DFT results

Within SevenNet-0 (machine-learned potential), ordered Mg0.5Cd0.25Zn0.25O in P-42m is found to have a formation energy per atom of -1.93 eV/atom.
Within PET-OMAD-S (machine-learned potential), YPd2Zn in Fm-3m is found to have a formation energy per atom of -0.73 eV/atom.
Within DFT-LDA, La2ScSn2 in Immm is found to have a formation energy per atom of -0.72 eV/atom.
Experimentally, Cu3SbSe4 (I-42m) has a formation enthalpy of -178.6 kJ/mol (298 K, EMF). Cu3SbSe4 in I-42m was studied in LAK (remark: doubtful: it includes the strain energy of another functional's geometry), where its formation energy per atom equals -0.27 eV/atom.